a free-standing (111) film of 5 cation layers cut from polar orthorhombic (Pca21) HfO2 (polar axis c, at +3% biaxial strain, bare) was studied in r2SCAN on r2SCAN+rVV10 geometries (remark: not checked against measurements), where its ΔE_bulk of the parent crystal at the same strain vs. the strain-free m-phase (P21/c) equals 116.9 meV per cation and its vacuum level on the side the polarization points toward minus that on the opposite side equals -0.81 eV.
an isolated slab with 5 metal-atom layers built from bulk Fm-3m ZrO₂ in the (111) orientation (at -1.5% biaxial strain, bare, held to its symmetry) was studied in r2SCAN+rVV10 (remark: not checked against measurements), where its ΔE_bulk of the parent crystal at the same strain vs. the strain-free m-phase (P21/c) equals 153.0 meV per cation.
an unsupported (010) nanosheet comprising 6 cationic layers of antipolar Pbca-Hf₀.₅Zr₀.₅O₂ (orientation given for a 10.0 Å × 5.2 Å × 5.1 Å cell, alternating hafnium and zirconium planes, biaxial strain ε = +3%, bare surfaces) was studied in r2SCAN+rVV10 (remark: not checked against measurements), where its ΔE_bulk of the parent crystal at the same strain vs. the strain-free m-phase (P21/c) equals 99.4 meV per cation.